PET-OMat-S (machine-learned potential) predicts that InCdSbTe (#160) has a minimum optical phonon frequency ω_min at the Γ point (imaginary modes negative) of 26.76 cm^-1. DFT (r2SCAN) gives MoAl (Pmma) a DOS within ~0.2 eV of E_F of 0.556 states/eV per atom and a mean Fermi velocity ⟨v_F⟩ of 5.143 10⁵ m/s. DFT (PBEsol) gives Li3PTe4 (#217) a V/N of 25 Å³/atom. HISS gives ZnCu2Au (#123) a V/N of 14 Å³/atom. rVV10 gives As2SSe2 (#166) an E_f of -0.2 eV atom⁻¹. DFT (r2SCAN) gives chalcopyrite AgTlSe2 (I-42d) (-2.25% biaxial strain in the (100) plane) (remark: without LO-TO splitting) a highest phonon wavenumber at q = 0 (without LO–TO splitting) of 177 cm^-1. r2SCAN+rVV10 gives TiS (P63/mmc) (-0.8% biaxial strain in the (10-10) plane) (remark: doubtful: the average over energy may be far from the value at the Fermi level itself, and can even change the other way) a DOS within ~0.2 eV of E_F of 0.603 states/eV per atom. DFT (PBEsol) gives GaNiPt (#194) (remark: without LO-TO splitting) a highest phonon wavenumber at q = 0 (without LO–TO splitting) of 266 cm^-1. PET-OMat-S (machine-learned potential) predicts that AuNiTe (#216) has a polycrystalline longitudinal sound velocity of 3.140 km s⁻¹, a polycrystalline transverse sound velocity of 0.838 km s⁻¹ and a Debye temperature derived from elastic moduli of 105.8 K. DFT (PBEsol) gives MgSrAu2Zn2 (P-3m1) a basal-plane ρλ of 9.981 10⁻¹⁶ Ω m², a (ρλ)_c of 21.80 10⁻¹⁶ Ω m², a ν_H of 0.325, a polycrystalline longitudinal sound velocity of 3.431 km s⁻¹, a polycrystalline transverse sound velocity of 1.749 km s⁻¹ and a Debye temperature derived from elastic moduli of 212.9 K. DFT (r2SCAN) gives ordered SnS0.25Se0.5Te0.25 (#10) a mean bond length between the Sn site and its 6 nearest neighbours of 3.033 Å. hybrid DFT (HSE06) gives wurtzite zinc(II) selenide (#186) (-4.5% (10-10) biaxial strain, out-of-plane dimension fixed) a calculated direct gap E_g,dir of 2.844 eV. Experimentally, unstrained ZnSe (wurtzite, P63mc) has a band gap of 2.83 eV (300 K).